near-interface Si_C centre for SiO2 on the polar faces of 4H-SiC, interface model 3, SiC side of interface 1 between Si-face 4H-SiC(0001) and SiO2, depth 0.7 Å, site with bonds to 4 Si / hybrid DFT (HSE06) (remark: one site in one model; shallow levels aren't counted) / favored charge state with the Fermi energy at the 4H-SiC VBM 2 e / defect charge state with the Fermi level at the conduction band edge of 4H-SiC 0.00 e